Simulation summary

KAu2CrF6 (P-31m); r2SCAN with spin-orbit coupling in second variation; orbital moment of the most magnetic atom in r2SCAN: -0.027 μB
hexagonal Co2Lu (P6_3/mmc); r2SCAN with spin-orbit coupling in second variation; orbital moment of the most magnetic atom in r2SCAN: 0.093 μB
Fe3Rh7 (Cmmm); r2SCAN with spin-orbit coupling in second variation; orbital moment of the most magnetic atom in r2SCAN: 0.049 μB
tetragonal B2FeW2 (P4/mbm); r2SCAN with spin-orbit coupling in second variation; orbital moment of the most magnetic atom in r2SCAN: 0.123 μB
monoclinic CrF7KMo (Cm); r2SCAN with spin-orbit coupling in second variation; orbital moment of the most magnetic atom in r2SCAN: -0.028 μB
CaMn4O5 (R-3m); r2SCAN with spin-orbit coupling in second variation; orbital moment of the most magnetic atom in r2SCAN: 0.000 μB
trigonal Cl6MnRe (P-31m); r2SCAN with spin-orbit coupling in second variation; orbital moment of the most magnetic atom in r2SCAN: 0.008 μB
rhombohedral Cl6MnNaW (R3); r2SCAN with spin-orbit coupling in second variation; orbital moment of the most magnetic atom in r2SCAN: 0.004 μB
ThMnGe (P4/nmm); r2SCAN with spin-orbit coupling in second variation; orbital moment of the most magnetic atom in r2SCAN: -0.013 μB
tetragonal AlFe2IrNi (I4mm); r2SCAN with spin-orbit coupling in second variation; orbital moment of the most magnetic atom in r2SCAN: 0.040 μB
monoclinic CrI6Li3 (C2/m); r2SCAN with spin-orbit coupling in second variation; orbital moment of the most magnetic atom in r2SCAN: 0.073 μB
YCo4Ni (P6/mmm); r2SCAN with spin-orbit coupling in second variation; orbital moment of the most magnetic atom in r2SCAN: 0.107 μB